r2SCAN ΔSCF on r2SCAN+rVV10 geometries gives a surface O atom (bonded to Hf, and to Cl of the adsorbate; 0.6 Å above the adsorbate-free surface's top heavy atom) beside reacted ClF3 (split into ClF (on O) and 2 × F (on Hf)) on bare, unpassivated (001) surface of the monoclinic polymorph of HfO$_{2}$ (coverage 0.95 per nm²) (remark: its lab check passed, but had no case like this; the surface is metastable, as it has a lower form; other products may be lower) a binding energy E$_{b}$ of the oxygen 1s level with respect to the vacuum level of the surface without adsorbates (calibrated to one measured line) of 538.36 eV, an O 1s CLS relative to the substrate component of 2.31 eV, an initial-state component of the O 1s binding energy shift with respect to the substrate line of 1.70 eV and an O 1s core-level shift from the substrate line (final-state part only) of 0.61 eV.
HSE06 gives chromium replacing gallium in zinc-blende GaP (charge -2, spin 5/2, about Td symmetry, nucleus: Ga with 4 P at 2.35 to 2.36 Å, 7.72 Å from the atom with the most spin, mean of 12 alike) (remark: the isotropic part lacks core polarization) a ⁶⁹Ga A-tensor eigenvalue of least magnitude of 2.67 MHz, an intermediate-magnitude principal value of the ⁶⁹Ga hyperfine tensor of 2.68 MHz and a ⁶⁹Ga principal hyperfine coupling constant (largest in magnitude) of 2.97 MHz.
r2SCAN molecular dynamics gives the recoil ejection of O from the surface of bare bixbyite Y2O3(111) (kick along the outward normal to the O atom, which has 4 O-Y bonds to the surface and lies 1.36 Å below the highest atom, 1.94 nm² cell at 0 K, one trajectory after a recoil of 11.09 eV) a backward pull on the O atom 4.7 fs into the trajectory of 1.51 eV/Å, a backward pull on the O atom 9.56 fs into the trajectory of 3.01 eV/Å, a backward pull on the O atom 13.92 fs into the trajectory of 4.00 eV/Å, a backward pull on the O atom 19.81 fs into the trajectory of 3.72 eV/Å, a backward pull on the O atom 26.75 fs into the trajectory of 2.58 eV/Å and a backward pull on the O atom 33.46 fs into the trajectory of 1.78 eV/Å.
PBEsol + transition-state theory with r2SCAN vibrations gives Si on Mo's site paired with one Mo vacancy in MoSi2 in I4/mmm (remark: the same calculation in r2SCAN missed its lab check on diffusion in compounds; a lower path may exist) a log10 of the defect diffusion coefficient along the c axis in cm²/s at 300 °C of -56.0.
r2SCAN ΔSCF gives an O atom (neighbours Ga at 1.98 Å (which has 5 O), In at 2.11 Å (5 O), In at 2.20 Å (6 O), In at 2.32 Å (6 O)) in amorphous In-Ga-Zn oxide (In:Ga:Zn = 2:1:1) (defect-free, quenched sample 8) (remark: not checked against measurements; a learned potential made the glass) an O 1s BE shift vs. mean O BE of the defect-free film of 0.05 eV.
LAK on r2SCAN geometries gives an In atom (bonded to 5 O at 2.06 to 2.42 Å) in amorphous InGaO_x (In/Ga = 2/1) (defect-free, quenched sample 5) (remark: such values missed their lab check, which had only other elements; a learned potential made the glass) a ¹¹⁵In quadrupolar coupling constant C_Q of 258 MHz.
r2SCAN+rVV10 gives the reaction SiH2CH3* + H* → SiH2* + CH4(g) (elimination from an adsorbed fragment; the group's CH3 leaves with the other site's H) at two neighbouring rebonded atoms at a step's foot (Si-SiH2CH3 and Si-H) on otherwise H-passivated Si(001)-2×1 surface with rebonded SB steps (4.73 nm² cell) (remark: not checked against measurements; other bonds change too; the path's product lies well above the lowest) an energy barrier of the reverse surface reaction, from adsorbed products of 1.82 eV.
PBEsol on HSE06 geometries gives nitrogen replacing arsenic complexed with selenium replacing arsenic in zinc-blende GaAs (charge 0, spin 1/2, about Cs symmetry, nucleus: Ga with 4 As at 2.45 to 2.47 Å, 4.31 Å from the atom with the most spin, mean of 2 alike) (remark: this charge is never the stable one; the cell is far too small for this state; rough, as it's sensitive to the k-mesh; the isotropic part lacks core polarization) an isotropic hyperfine parameter a(⁶⁹Ga) of 170 MHz and a Ga-69 dipolar hyperfine constant A$_{dip}$ (A∥ = A$_{iso}$ + 2A_dip) of 2.51 MHz.
DD-RSH-CAM gives gold at an interstitial site in rutile MgF$_{2}$ (remark: a lower state may be missing; spin-orbit coupling matters here, and is left out; less sure for a partly filled d or f shell; the carriers may be the host's own; a charge may not be stable; the host's gap may be too wide; the guest may have taken a host atom's site; this method missed its lab check) a trap level E$_{t}$ − E$_{v}$ (+2/+3) of 4.06 eV and a trap depth E$_{c}$ − E$_{t}$ (+2/+3) of 10.16 eV.
RPBE on r2SCAN+rVV10 geometries predicts that a short-circuited Pt(111)/wurtzite Al$_{0.67}$Sc$_{0.33}$N(0001)/Pt(111) capacitor (8 cation planes thick, ordered alloy with zigzag chains of the rarer cation, fcc Pt strained to fit the film, single domain, with In in place of all the outermost cations at its top interface) (remark: not checked against measurements; a band edge is near the Fermi level in r2SCAN+rVV10, so carriers may spill into the film; an interface reacted; such voltages were far off in lab checks, mostly with the wrong sign) has a V$_{built}$-in (top-electrode minus bottom-electrode electron barrier, zero electric displacement) of 0.80 V.
r2SCAN+rVV10 predicts that a surface Ga atom (bonded to 3 As, and to Cl of the adsorbate; 0.4 Å below the adsorbate-free surface's top heavy atom) beside reacted Si2Cl6 (split into Cl5Si2 (on As) and Cl (on Ga)) on bare In0.5Ga0.5As(110) (coverage 0.69 per nm²) (remark: the alloy is an ordered stand-in; other products may be lower) has a minimum Ga–As bond length of 2.44 Å, a maximum Ga–As bond length of 2.57 Å and a substrate–adsorbate bond distance d(Ga–Cl) of 2.20 Å.
r2SCAN+rVV10 predicts that the etch step *GaCl + HF(g) → *GaCl-F + H (on 1 N) (HF splitting its H-F bond) on GaN(0001) with Cl:Ga(top) = 3:4 (at a site where one Ga atom starts bonded to N at 1.94, N at 1.95, N at 1.97, Cl at 2.17 Å, 1.05 nm² cell) (remark: not checked against measurements; a barrierless path may exist; a higher saddle may lie on the way; the polar slab has an unscreened field; the saddle covers only a later part of the step) has an E(TS) − E(adsorbed state) of 1.47 eV, an energy of the transition state relative to the isolated reactants of 0.94 eV and an effective barrier, defined as the largest rise from any state to a later state of 1.47 eV.
HSE06 gives La on Hf's site next to a vacancy of O in HfZrO4 in Pc (polar orthorhombic phase, Hf and Zr in alternate (001) planes, charge -2, spin 1/2, on the O site with 2 Hf and 1 Zr at a mean 2.11 Å, about C1 symmetry, nucleus: Zr with 6 O at 2.05 to 2.38 Å, 5.06 Å from the atom with the most spin) (remark: hardly checked against measurements for such a metal; much of the isotropic part may be the PAW potential's error; the isotropic part is numerically unsure by about 3 MHz; the orbital term is left out, and may be large; the isotropic part lacks core polarization) a smallest-magnitude principal value of the ⁹¹Zr hyperfine tensor of 18.4 MHz, a ⁹¹Zr hyperfine interaction tensor eigenvalue of second-largest magnitude of 20.4 MHz and a largest-magnitude principal value of the ⁹¹Zr hyperfine tensor of 23.0 MHz.
HSE06 ΔSCF on r2SCAN geometries gives scandium replacing aluminum complexed with silicon replacing aluminum in wurtzite AlN in P6$_{3}$mc (charge +1, atom: Sc with 4 N at 2.03 to 2.09 Å, part of the defect) (remark: such values missed their lab check, which had only other elements) a ΔE$_{B}$(Sc 2p) relative to Sc_Al (q = 0) of 0.65 eV.
HISS gives an N vacancy near the interface of Si4O5N2 on Si(001) (3.0 Å into the amorphous Si4O5N2 from interface 2, at a site bonded to 3 Si) (remark: one site in one model; the defect moves or rebonds away from this site; its rebonding leaves an atom further out short of a bond; the same calculation in HSE06 missed its lab check) an effective correlation energy U_eff at charge state 0 of 0.19 eV.
PBEsol gives an isolated [100] wire in vacuum, 0.73 nm in diameter, of Ni in Fm$\bar{3}$m (14 atoms per repeat) (remark: not checked against measurements) a formation energy per atom relative to the parent bulk crystal at 0 K of 1.043 eV atom⁻¹ and an excess energy normalized by the nominal surface area at 0 K of 2.94 J m-2.